ScIn2AlN4 (R-3m) by OFR2 => orientationally averaged effective hole mass (harmonic average) 0.587 m_e
tetragonal Br5Cs2MoO (I4mm, #107), in the Cs2MoOCl5 lattice by PBEsol => frequency of the lowest Γ-point optical mode (negative values denote imaginary frequencies) 10.29 cm-1
orthorhombic cesium rubidium lead iodide (CsRbPb2I6) (Pmn2_1, #31) by r2SCAN => E_f -1.34 eV per atom
CsCl-type AlPd, ε_biax = +2.4% in the (001) plane by r2SCAN (remark: doubtful: the k-mesh, or the interpolation on it, may be too coarse) => ρ 7.670 g cm⁻³, average nearest-neighbour interatomic distance 2.659 Å, shortest Pd–neighbor distance in the first coordination shell 2.659 Å, distance from Pd to its farthest first-shell neighbor 2.659 Å, strain along the (001) plane normal -3.083 % [experiment: unstrained AlPd (cubic, Pm-3m): density = 7.812 g/cm³ (phase stable above 1128 K, X-ray)]
tetragonal Zr-Ag-Al compound Zr4AgAl3 (I4/mmm, #139) by HSE06 (remark: without LO-TO splitting) => highest-frequency Γ mode without LO–TO splitting 321 cm-1
tetragonal Fe-Ni compound Fe5Ni (P4/mmm, #123), under uniaxial strain of +3% in the [001] direction, other dimensions fixed by PBEsol (remark: not the ground state) => N(E) within ~0.2 eV of EF 0.873 states/eV per atom, spin polarisation in the vicinity of the Fermi level -4.31 %, largest single-site spin moment (m_max) 2.407 μB, energy difference ΔE with respect to the unstrained lattice 9.609 meV atom⁻¹, uniaxial stress (tension positive) 9.276 GPa
orthorhombic hafnium zirconium tungsten nitride (HfZr2WN4) (Pmm2, #25) by HSE06 (remark: doubtful: it includes the strain energy of another functional's geometry) => E_f -1.31 eV per atom
orthorhombic rubidium silver oxide (RbAgO2) (Pmmm, #47), in the KAgO2 lattice by PBEsol => frequency of the lowest Γ-point optical mode (negative values denote imaginary frequencies) 93.96 cm-1
cubic Mn-Ni compound Mn3Ni (Pm-3m, #221) by PET-OMat-S (machine-learned potential) => longitudinal sound velocity vl (polycrystalline) 5.842 km s⁻¹, aggregate shear-wave velocity VS 3.320 km s⁻¹, Debye temperature (elastic) 489.9 K
LuCoPO (P4/nmm), -1.5% biaxial strain in the (001) plane by PBEsol => N(E) within ~0.2 eV of EF 0.351 states/eV per atom, spin polarisation in the vicinity of the Fermi level 33.09 %, largest single-site spin moment (m_max) 0.359 μB, energy difference ΔE with respect to the unstrained lattice 5.040 meV atom⁻¹, ⟨σ∥⟩ (tension positive) -3.996 GPa
monoclinic iron germanide (Fe9Ge) (C2/m, #12) by HISS => N(E) within ~0.2 eV of EF 0.319 states/eV per atom, spin polarisation in the vicinity of the Fermi level -35.47 %, largest single-site spin moment (m_max) 2.989 μB
Ti2ZnGe (I4/mmm) by rev-vdW-DF2 => volume per atom 15.2 Å3/atom
Ba3MgO4 (Pm-3m) by PBEsol => bulk modulus K 84 GPa
tetragonal Ta-In-Al compound Ta2InAl (I-4m2, #119) by r2SCAN => electrical resistivity at 300 K 31.2 uOhm cm
rhombohedral Br4FLi5 (R-3m, #166) by r2SCAN => electron effective mass 0.65 m_e
Ge4C (R3m), +2% biaxial strain in the (0001) plane by HSE06 => N(E) within ~0.2 eV of EF 0.065 states/eV per atom, energy difference ΔE with respect to the unstrained lattice 9.055 meV atom⁻¹, ⟨σ∥⟩ (tension positive) 3.798 GPa
NaLiPdF6 (P312) by mBEEF => E_f -2.34 eV per atom
Pb4SeS2Te (Cmmm) by MACE-MPA-0 (machine-learned potential) => volume per atom 30.2 Å3/atom
monoclinic GeO4Si (P2/c, #13) by r2SCAN => bulk modulus K 294 GPa
CrB-type vanadium monoboride by HSE06 (remark: without LO-TO splitting) => highest-frequency Γ mode without LO–TO splitting 790 cm-1
tetragonal Nb-Cu compound Nb3Cu2 (I4/mmm, #139), 4 GPa by MACE-MPA-0 (machine-learned potential) => volume per atom 15.6 Å3/atom
monoclinic GaNbO4 (gallium niobate) (C2/m, #12) by HSE06+BSE => binding energy Eb of the lowest-energy direct exciton 1.003 eV, optical gap (lowest bright exciton) 4.669 eV, refractive index at 589 nm including excitonic effects 2.154
ZrBiSe (C2/m) by PBEsol => highest Γ-point phonon frequency of the simulation cell 222.6 cm-1
YMoGe (P4/nmm), on the lattice of YTaGe by HISS => N(E) within ~0.2 eV of EF 0.414 states/eV per atom, spin polarisation in the vicinity of the Fermi level -47.13 %, largest single-site spin moment (m_max) 0.227 μB
monoclinic calcium tin oxide (Ca2Sn3O8) (C2/m, #12) by r2SCAN => mean clamped-ion dielectric constant 3.442, long-wavelength index of refraction (isotropic average) 1.855
pyrochlore scandium disilicate, 8 GPa by HSE06 => calculated bandgap 5.81 eV
α-IrV (Cmmm, #65), uniaxial strain ∥ [010]: -2.4% by SG4 (remark: without LO-TO splitting) => highest-frequency Γ mode without LO–TO splitting 328 cm-1
Zr4InB2Se (P-6m2) by WC => N(E) within ~0.2 eV of EF 0.502 states/eV per atom
Ba2Al4Si3As (P-4m2) by PET-MAD-S 1.6 (machine-learned potential) (remark: without LO-TO splitting) => highest-frequency Γ mode without LO–TO splitting 326 cm-1
TlCdRhI6 (P312) by r2SCAN-L => calculated bandgap 1.21 eV
rhombohedral Co-Ni compound CoNi3 (R-3m, #166) by PBEsol => bulk modulus K 236 GPa
rhombohedral cesium erbium sulfide (CsErS2) (R-3m, #166) by SevenNet-0+D3(BJ) (machine-learned potential) (remark: without LO-TO splitting) => highest-frequency Γ mode without LO–TO splitting 267 cm-1